DFT (PBEsol) run on MoNiAu2 (P4mm) finished: K_0 = 210 GPa
hybrid DFT (HSE06) run on Ag6BaInSr (P3m1) finished: K_0 = 46 GPa
DFT (PBEsol) run on Nb2VRu6Zn3 (Immm) finished: K_0 = 245 GPa
PET-OMat-S (machine-learned potential) run on Cr3MnO8 (Cm) finished: K_0 = 131 GPa
DFT (r2SCAN) run on Ba4Ge9Sn3 (Cm) finished: K_0 = 40 GPa
EAM (force field) run on Cu5Ni3 (Cmmm) finished: K_0 = 129 GPa
hybrid DFT (HSE06) run on CuInPdRh (F-43m) finished: K_0 = 162 GPa
DFT (PBEsol) run on TiTaMoIr (F-43m) finished: K_0 = 254 GPa
MACE-MPA-0+D3(BJ) (machine-learned potential) run on GeInTe (R-3m) finished: K_0 = 26 GPa
SevenNet-0 (machine-learned potential) run on Br6CaInPbTl (R3) finished: K_0 = 19 GPa
DFT (PBEsol) run on CrNa3O4 (I-42m) finished: K_0 = 50 GPa
PET-OMat-S (machine-learned potential) run on Co2AlSi (Fm-3m) finished: K_0 = 197 GPa
PET-MAD-S 1.6+D3(BJ) (machine-learned potential) run on Ac2S2Te (P-3m1) finished: K_0 = 48 GPa
DFT (PBEsol) run on CoNi4Cu (P4/mmm) finished: K_0 = 221 GPa
DFT (PBEsol) run on wurtzite-derived N3PZn2 finished: K_0 = 192 GPa
PET-MAD-S 1.6 (machine-learned potential) run on Pb4S2SeSn4Te5 (P2/m) finished: K_0 = 43 GPa